First-principles data

rVV10 predicts that trigonal F7In3Se (P3m1, #156) has a me* of 0.52 m_0.
DFT-HSE06 predicts that a neutral hydrogen interstitial defect (H_i) in hexagonal Sr-Mg-Ag compound SrMg3Ag2 (P6/mmm, #191) (36-atom cell, from the pure elements) (remark: doubtful: it includes the strain energy of another functional's geometry) has a ΔEf of -0.40 eV.
mTASK gives monoclinic ClLaO2Pb(001) surface (P21/m, #11) (15.8 Å film) a VBM depth below vacuum of 5.18 eV.
DFT-r2SCAN predicts that rhombohedral ordered Ga0.6Al0.4P0.2Sb0.8(11-20) surface (R3m, #160) (4.2 Å film) has a VBM depth below vacuum of 5.35 eV.